{"formula": "rhombohedral Ag2InAlO4", "sg": "R-3m", "xc": "r²SCAN", "ΔE_f [eV atom⁻¹]": -1.54}